Simulation summary

| Crystal | Space group | System | Theory | Remark | Result |
|---|---|---|---|---|---|
| diamond cubic silicon | Fd$\bar{3}$m | substitutional tellurium impurity complexed with a carbon interstitial defect, net spin 1 μB at charge +1 and 0 μB at charge 0 | HISS | such values missed their lab check | emission width at 0 K (electron capture at charge +1) 0.14 eV; emission width at 0 K (hole capture at charge 0) 0.15 eV |
| wurtzite AlN | P63mc | Ge on Al's site next to a vacancy of N, net spin 0 μB at charge +2 and 1 μB at charge +1 | DD-r2SCAN | such values missed their lab check | emission width at 0 K (electron capture at charge +2) 0.51 eV; emission width at 0 K (hole capture at charge +1) 0.49 eV |